First-principles data

## In dangling bond (back-bonded to two P and one O) near the HfO2/In-terminated InP(001) interface, InP side of interface 2 with HfO2 (lower InP(001) face, cation-terminated), distance 1.0 Å
TASK results
remark: one site in one model; one charge is only metastable; the carrier is trapped on other atoms nearby; the same calculation in HSE06 failed its lab check on Si and SiC
thermodynamic charge-state transition energy (+1/0) from the valence band top of InP: 1.95 eV
thermodynamic charge-state transition energy (+1/-1) from the valence band top of InP: 1.79 eV

## ordered In0.5Al0.5P (No. 115), substitutional bismuth impurity at the aluminum site, with the pure elements as reservoirs
HSE06 results
remark: not checked against measurements
defect formation enthalpy with the Fermi energy at midgap: 3.03 eV
q minimizing the formation energy E_f(q) at E_F = E_g/2 above the VBM: 0.00 e
defect formation energy at the valence band maximum (q = +2): 1.71 eV
defect formation energy at the valence band maximum (q = +1): 2.12 eV
defect formation energy at the valence band maximum (q = 0): 3.03 eV

## freestanding (001)-oriented monoclinic HfO2 (P21/c) thin film with a thickness of 6 cation layers, 2x1 cell, bare film, Dy-doped at 2 Hf sites with 1 O vacancy, cell area 53 Å², dopants in the 2nd cation layer
r2SCAN on r2SCAN+rVV10 geometries results
remark: the same calculation in r2SCAN+rVV10 missed its lab check; includes a lasting rearrangement of the host
segregation energy per Dy atom from the film center, negative if favored: -0.314 eV per Dy

## substitutional F on the O site in amorphous In-Ga-O (In:Ga = 1:5), at the oxygen site whose three bonds to gallium measured 1.85, 1.85 and 1.89 Å before defect formation
DD-PBE0 results
remark: a learned potential made the glass; not checked against measurements; one site in one model; includes a lasting rearrangement of the glass
Fermi level, counted upwards from the conduction band minimum, at which the ion takes two electrons and parts into a neutral O vacancy and a distant ion (charge +1): -0.20 eV

## amorphous indium zinc oxide with an atomic In:Zn ratio of 2:1, O atom (bonded to 4 In; 3.69 Å from the defect) at an O vacancy holding two H (charge 0; as two H on metals; the missing O was bonded to 1 In and 2 Zn; nearest metals Zn at 2.0 Å, In at 2.1 Å, Zn at 2.3 Å, In at 3.4 Å and In at 3.4 Å)
r2SCAN results
remark: such values missed their lab check; a learned potential made the glass
C_Q(¹⁷O): 2.68 MHz
quadrupolar asymmetry: 0.55

## pristine (1-102) face of the α polymorph of Al2O3, ordered monolayer of the amine C4H11N (R-NH2 → RNH2*, R = butyl), surface density 4.11 molecules per nm², 1 in each cell
BEEF-vdW on rev-vdW-DF2 geometries results
remark: not checked against measurements
energy of reaction per attached molecule starting from the unfunctionalised substrate and the gas (negative if downhill): -1.56 eV

## monoclinic zirconium oxide (P2_1/c), Si_Zr–V_O complex, charge -1, at a 3-fold site of O, C1 symmetry, atom: the defect's Si, with 2 O and 1 Zr as neighbours
r2SCAN results
Einstein wavenumber ν̃_E in the stiffest direction with the remaining atoms held fixed: 488 cm^-1
Einstein-oscillator wavenumber ν̃_E for one atom vibrating along its second-stiffest axis in an otherwise rigid lattice: 428 cm^-1
single-atom vibrational frequency in the softest direction with all other atoms frozen: 253 cm^-1

## silicon (100) surface in the 2×1 reconstruction with one hydrogen atom bonded to each dimer atom, Cu atom (in C5H12CuNO; bonded to O and N, and to 2 Si of the surface) of the adsorbed product of the step Si-H* + Cu(dmap)2 → Si-Cu(dmap)* + Hdmap (dmap = 1-dimethylamino-2-propoxo), surface coverage 0.85 nm⁻²
r2SCAN ΔSCF on r2SCAN+rVV10 geometries results
remark: its lab check passed, but had no case like this; its calibration, in a metal, may not carry over; the product may have lower forms; less sure for a transition metal in a compound
Cu 2p3/2 binding energy (referenced to the vacuum level of the adsorbate-free surface, calibrated to one measured line): 937.58 eV